crystal & symmetry & theory & states at the Fermi level per eV per atom of its element (Eu 5d) & states at the Fermi level per eV per atom of its element (Eu 4f) & states at the Fermi level per eV per atom of its element (Mn 3d) & states at the Fermi level per eV per atom of its element (O 2p) \\
\hline
Eu₃MnO₆ & R3̄, #148 & r2SCAN+U & 0.038 & 2.54 & 0.038 & 0.069 \\